clean amorphous HfO$_2$, reaction SiMe3(NMe2) → SiMe3* + NMe2* (SiMe3(NMe2) = (dimethylamino)trimethylsilane), A = 1.19 nm² per cell by ωB97M-V//r2SCAN+rVV10 (remark: r2SCAN+rVV10 missed its lab check on barriers; a lower path may exist; one patch of a glass that a learned potential made) → transition-state energy relative to the adsorbed state 0.74 eV, apparent barrier (transition state vs. separated reactants) -1.17 eV
amorphous Si3N4 with 4.3 NH2 and 4.3 NH per nm², reaction EtSH → SEt* + H* (by S-H scission, opening one of the surface's Si-N bonds; EtSH = ethanethiol), 1.16 nm² cell by HSE06-D3(BJ)//r2SCAN+rVV10 (remark: r2SCAN+rVV10 missed its lab check on barriers; its edge-sharing tetrahedra may be unusually reactive; one patch of a glass that a learned potential made; the slab has a lower form) → transition-state energy relative to the adsorbed state 0.78 eV, apparent barrier (transition state vs. separated reactants) 0.02 eV
Si(110), with one H on each top Si atom, etch step (*Si)SiF3 + H2O(g) → *SiH + SiF3(OH)(g) (H2O breaking the last Si-Si back bond; once the site has reacted with 2 HF), 1.25 nm² cell by HSE06-D3(BJ)//r2SCAN+rVV10 with a CCSD(T) cluster correction (remark: r2SCAN+rVV10 missed its lab check on barriers) → ΔE‡ relative to the adsorbed reactants 1.23 eV, E(TS) − E(separated reactants) 1.08 eV
amorphous Al$_2$O$_3$ surface with an OH density of 7.2 nm⁻², reaction OH* + triazole → C2H2N3* + H2O (triazole = 1,2,4-triazole), A = 1.11 nm² per cell by ωB97M-V//r2SCAN+rVV10 (remark: r2SCAN+rVV10 missed its lab check on barriers; a lower path may exist; includes a surface proton's move; one patch of a glass that a learned potential made; other bonds change too; the slab has a lower form) → transition-state energy relative to the adsorbed state 1.01 eV